First-principles data

## tetragonal SrIrGa3 (I4mm, no. 107)
r2SCAN results
density of electronic states g(E) within roughly 0.2 eV on either side of the Fermi level: 0.471 states/eV per atom
intraband plasma frequency ωp (isotropic average): 5.257 eV
Drude plasma frequency for light polarized in the basal plane: 5.642 eV
Drude plasma frequency for light polarized along c: 4.386 eV
ρ × λ (directional average): 12.62 10⁻¹⁶ Ω m²
ρλ figure of merit for basal-plane transport: 10.85 10⁻¹⁶ Ω m²

## K2NiF4-type calcium orthosilicate
WC results
computed bandgap energy: 4.28 eV

## tetragonal Sr2SnO3F2 (P4/nmm, no. 129)
r2SCAN results
density ρ: 5.183 g cm⁻³
mean nearest-neighbour distance: 2.226 Å
a-axis lattice constant: 3.820 Å
lattice parameter c: 16.69 Å
mean bond length between the Sn site and its 5 nearest neighbours: 2.017 Å

## orthorhombic Pb3ZnSSe3 (Amm2, no. 38)
HSE03 results
average volume per atom: 28.2 A^3/atom

## orthorhombic BaAg3Pb (Fmm2, no. 42)
r2SCAN results
average volume per atom: 27.1 A^3/atom

## rhombohedral YIn3Cu4O8 (R-3m, no. 166)
PBEsol results
formation enthalpy: -1.48 eV atom⁻¹

## orthorhombic ordered In0.5Al0.5Sb (Pmm2, no. 25)
LDA results
average volume per atom: 30.7 A^3/atom

## monoclinic KHO (P2_1, no. 4)
PBEsol results
static εr: 8.6

## monoclinic Ga3BN2P2 (Pm, no. 6)
PET-OMat-S (machine-learned potential) results
elastic-constant Debye temperature TD: 570.5 K

## Li4NCl (R-3m), -0.5% biaxial strain in the (0001) plane
PET-OMat-S (machine-learned potential) results
strain energy Es: 0.218 meV atom⁻¹
average in-plane stress (tensile positive): -0.561 GPa

## tetragonal Bi2O2Te (bismuth oxytelluride) (I4/mmm, no. 139)
PBEsol results
remark: without LO-TO splitting
top zone-centre optical mode: 394 1/cm

## monoclinic Zn3SO2 (Pm, no. 6)
PBEsol results
average volume per atom: 13.9 A^3/atom

## trigonal Sr2SeI2 (P-3m1, no. 164), on the lattice of Sr2TeI2
vdW-DF2 results
min. optical phonon freq. at Γ (imag. as negative): 37.85 1/cm

## Cs2PdF3Cl (Amm2)
PET-MAD-S 1.6 (machine-learned potential) results
min. optical phonon freq. at Γ (imag. as negative): 54.39 1/cm

## monoclinic LiSeAsS (Pm, no. 6)
vdW-DF2 results
computed smallest direct gap: 0.685 eV

## Ta10MoW (C2/m), +1.5% biaxial strain in the (001) plane
HSE06 results
density of electronic states g(E) within roughly 0.4 eV on either side of the Fermi level: 0.901 states/eV per atom
strain energy Es: 5.840 meV atom⁻¹
average in-plane stress (tensile positive): 3.155 GPa